Simulation summary

Q: What does PBEsol give for the (112̄0) facet of CoGeMn (P6₃/mmc, #194) (d_slab = 8.0 Å)?
A: The electronic DOS in a window of about ±0.2 eV centered on the Fermi energy is 0.882 states/eV per atom, the near-E_F spin polarization is -7.22 % and the maximum spin magnetic moment on a single atom is 2.721 μ_B.

Q: What does r2SCAN give for the (100) facet of RhSnSr (P4/nmm, #129) (d_slab = 11.2 Å)?
A: The electronic DOS in a window of about ±0.2 eV centered on the Fermi energy is 0.553 states/eV per atom.

Task: estimate the r2SCAN+SOC result for the (110) surface of TaNbGe4 (C2/m) (9.4 Å film).
Answer: electronic DOS in a window of about ±0.2 eV centered on the Fermi energy 0.509 states/eV per atom

Q: What does PBEsol+SOC give for a (101̄0)-oriented film of IrLa₂ (thickness ≈ 11 Å)?
A: The electronic DOS in a window of about ±0.2 eV centered on the Fermi energy is 0.976 states/eV per atom.

Task: estimate the PBEsol result for the (110) surface of Hf4ZrC5 (I4/mmm) (4.6 Å film).
Answer: electronic DOS in a window of about ±0.2 eV centered on the Fermi energy 0.149 states/eV per atom

Q: What does HSE06 give for the (100) facet of Pt₇Rh₃ (C2/m, #12) (d_slab = 20.6 Å)?
A: The electronic DOS in a window of about ±0.2 eV centered on the Fermi energy is 1.124 states/eV per atom.

Q: What does PBEsol give for the (100) facet of Si₃TaTi₂ (P2/m, #10) (d_slab = 11.2 Å) (remark: doubtful)?
A: The electronic DOS in a window of about ±0.2 eV centered on the Fermi energy is 0.625 states/eV per atom.

Q: What does AM05 give for the (101) facet of O₂Sb₃Sr₆ (I4/mmm, #139) (d_slab = 4.9 Å)?
A: The electronic DOS in a window of about ±0.2 eV centered on the Fermi energy is 0.705 states/eV per atom.

Task: estimate the r2SCAN result for the (100) facet of BaGaPt (P4/nmm, #129) (d_slab = 9.3 Å).
Answer: electronic DOS in a window of about ±0.2 eV centered on the Fermi energy 0.595 states/eV per atom

Q: What does HSE06 give for CHf₃N₄Zr₂ (I4/mmm, #139)?
A: The electronic DOS in a window of about ±0.2 eV centered on the Fermi energy is 0.233 states/eV per atom.

Q: What does PBEsol give for a (110)-oriented film of CaHg (thickness ≈ 10 Å)?
A: The electronic DOS in a window of about ±0.2 eV centered on the Fermi energy is 0.752 states/eV per atom.

Task: estimate the HSE06 result for a (110)-oriented film of PtRh₈ (t_film ≈ 11 Å, surface ∥ parent {100}_cubic, outermost Rh → Au).
Answer: electronic DOS in a window of about ±0.2 eV centered on the Fermi energy 0.802 states/eV per atom

Q: What does HSE06 give for the (010) surface of AuNi3Sn3 (Cm) (8.0 Å film)?
A: The electronic DOS in a window of about ±0.2 eV centered on the Fermi energy is 0.412 states/eV per atom.

Task: estimate the r2SCAN+rVV10 result for Ru₂V₃ (P4/mmm, #123).
Answer: electronic DOS in a window of about ±0.2 eV centered on the Fermi energy 1.053 states/eV per atom

Task: estimate the HISS+SOC result for a (110)-oriented film of PdPtSc₂ (t ≈ 9 Å, outermost Pd atoms replaced with Li).
Answer: electronic DOS in a window of about ±0.2 eV centered on the Fermi energy 0.611 states/eV per atom

Q: What does HSE06 give for a (100)-oriented film of BIr (thickness ≈ 8 Å) (remark: doubtful)?
A: The electronic DOS in a window of about ±0.2 eV centered on the Fermi energy is 0.350 states/eV per atom.